Computed values

## PtNi2GeSi2 [Pmm2], at 4 GPa
DFT-PBEsol results
unit-cell edge length a: 3.186 Å
unit-cell parameter b: 3.301 Å
lattice parameter c: 14.43 Å
mass density: 9.658 g cm⁻³
mean nearest-neighbor separation: 2.309 Å
minimum first-shell distance around Si: 2.235 Å

## ordered Zr0.5Ti0.5SSe [P3m1], (0001)-plane biaxial strain: -1%
PBE+D3(BJ) results
unit-cell edge length a: 3.527 Å
lattice parameter c: 11.60 Å
mass density: 4.799 g cm⁻³
mean nearest-neighbor separation: 2.520 Å
minimum first-shell distance around Zr: 2.520 Å
maximum first-shell bond length around zirconium: 2.661 Å

## Lu2MoN2O2 [P-6m2], at 2.5 GPa
DFT-PBE results
unit-cell edge length a: 3.324 Å
lattice parameter c: 9.596 Å
mass density: 9.150 g cm⁻³
mean nearest-neighbor separation: 2.147 Å

## Sr3HfTiO7 [I4mm]
DFT-PBEsol results
unit-cell edge length a: 4.006 Å
lattice parameter c: 20.45 Å
mass density: 6.085 g cm⁻³
mean nearest-neighbor separation: 2.123 Å

## Ni2Ge [P6_3/mmc]
DFT-PBEsol results
unit-cell edge length a: 3.974 Å
lattice parameter c: 5.013 Å
mass density: 9.202 g cm⁻³
mean nearest-neighbor separation: 2.365 Å
minimum first-shell distance around Ge: 2.295 Å
maximum first-shell bond length around germanium: 2.615 Å
experiment: a = 3.934, c = 5.056 Å (B8_1)

## Mo3Ru5 [Pmm2]
DFT (r2SCAN) results
unit-cell edge length a: 2.765 Å
unit-cell parameter b: 8.754 Å
lattice parameter c: 4.734 Å
mass density: 11.49 g cm⁻³
mean nearest-neighbor separation: 2.679 Å
minimum first-shell distance around Mo: 2.672 Å

## W3GeSi5 [Cm], (001)-plane biaxial strain: +1.2%
DFT-PBEsol results
unit-cell edge length a: 8.613 Å
unit-cell parameter b: 3.259 Å
lattice parameter c: 9.637 Å
mass density: 10.16 g cm⁻³
mean nearest-neighbor separation: 2.612 Å
minimum first-shell distance around Si: 2.600 Å

## NbWSn2Se8 [P3m1], at 6 GPa
PBE+D3(BJ) results
unit-cell edge length a: 3.468 Å
lattice parameter c: 23.48 Å
mass density: 7.778 g cm⁻³
mean nearest-neighbor separation: 2.627 Å
average of the 6 shortest interatomic distances from the Sn site: 2.692 Å

## ordered W0.5Mo0.5Se2 [P-6m2], (0001)-plane biaxial strain: -1%
PBE+D3(BJ) results
unit-cell edge length a: 3.247 Å
lattice parameter c: 12.81 Å
mass density: 8.458 g cm⁻³
mean nearest-neighbor separation: 2.526 Å
minimum first-shell distance around Mo: 2.522 Å
maximum first-shell bond length around molybdenum: 2.522 Å

## SC16 GaAs [Pa-3], +3% biaxial strain in the (111) plane
DFT (LDA) results
unit-cell edge length a: 6.989 Å
mass density: 5.636 g cm⁻³
mean nearest-neighbor separation: 2.431 Å
minimum first-shell distance around As: 2.418 Å
maximum first-shell bond length around arsenic: 2.541 Å
lattice strain perpendicular to the (111) planes: -1.762 %
experiment: unstrained GaAs (cubic, F-43m): density = 5307 kg/m³ (single crystal)

## ordered Sn0.5Si0.25Ge0.25O2 [P1], (010)-plane biaxial strain: +0.8%
DFT-PBEsol results
unit-cell edge length a: 5.269 Å
unit-cell parameter b: 5.236 Å
lattice parameter c: 9.220 Å
mass density: 3.526 g cm⁻³
mean nearest-neighbor separation: 1.783 Å
minimum first-shell distance around Ge: 1.747 Å

## ordered Ta0.25Nb0.75Se2 [P2/m], -1.5% uniaxial strain parallel to [100]
DFT-PBEsol results
unit-cell edge length a: 5.657 Å
unit-cell parameter b: 3.411 Å
lattice parameter c: 13.10 Å
mass density: 7.170 g cm⁻³
mean nearest-neighbor separation: 2.546 Å
minimum first-shell distance around Nb: 2.545 Å

## W4S3Se5 [Cm], -1.5% biaxial strain in the (100) plane
PBE+D3(BJ) results
unit-cell edge length a: 25.84 Å
unit-cell parameter b: 3.183 Å
lattice parameter c: 5.512 Å
mass density: 9.196 g cm⁻³
mean nearest-neighbor separation: 2.453 Å
minimum first-shell distance around Se: 2.521 Å

## MnFe5Sn2Ge2 [Cm], +1% uniaxial strain parallel to [100]
DFT-PBE results
unit-cell edge length a: 9.081 Å
unit-cell parameter b: 5.147 Å
lattice parameter c: 7.079 Å
mass density: 7.944 g cm⁻³
mean nearest-neighbor separation: 2.538 Å
minimum first-shell distance around Sn: 2.583 Å

## ordered NbAs0.125P0.875 [C2], (001)-plane biaxial strain: -0.75%
DFT-PBE results
unit-cell edge length a: 4.718 Å
unit-cell parameter b: 11.37 Å
lattice parameter c: 9.536 Å
mass density: 6.718 g cm⁻³
mean nearest-neighbor separation: 2.526 Å
minimum first-shell distance around Nb: 2.511 Å

## TiTa [R-3m]
DFT-PBEsol results
unit-cell edge length a: 2.915 Å
lattice parameter c: 14.23 Å
mass density: 10.88 g cm⁻³
mean nearest-neighbor separation: 2.908 Å